We ran ωB97M-V/SMD//B3LYP-D4 on the TS1 structure for attack of HBr on GaCl2(H2O)-AsH2 (a molecular model of GaAs) leading to Ga–As cleavage in water (3 further explicit waters, etchant at 1 mol/L, its parts already together, a path on which the metal first binds the new group; at this point: Ga-Br forms, Ga-O breaks and H transfer) and found that its Wiberg bond order between the central Ga and the leaving As is 0.96, its q_IAO(central Ga) is 0.56 e, its IAO charge on the leaving As is -0.08 e and its Ga-Br WBO (bond being formed) is 0.56.